Simulation summary

InGaAs (81.25% In)/In0.25Al0.1875Ga0.5625As0.5Sb0.5 heterostructure on a (001) InP substrate by HSE06+SOC => CBM of In0.25Al0.1875Ga0.5625As0.5Sb0.5 relative to In0.8125Ga0.1875As 0.690 eV, VBM of In0.8125Ga0.1875As relative to In0.25Al0.1875Ga0.5625As0.5Sb0.5 -0.302 eV, calculated bandgap of In0.8125Ga0.1875As 0.421 eV, calculated bandgap of In0.25Al0.1875Ga0.5625As0.5Sb0.5 0.810 eV
Cu3ScO6 (space group Cmmm) by a search for other structures (r²SCAN, from learned potentials' guesses) => energy of the lowest competing structure found in a search relative to this crystal -21 meV atom⁻¹
trigonal MgBr2 (0001) on top of cubic Si (111) by r²SCAN+rVV10 => minimum distance across the interface d_min 3.76 angstrom
hexagonal Al5C3N (0001)/cubic AlSb (111)B by r²SCAN+rVV10 with HSE06 band edges => VBM of Al5C3N relative to AlSb -1.88 eV, CBM of Al5C3N relative to AlSb -1.13 eV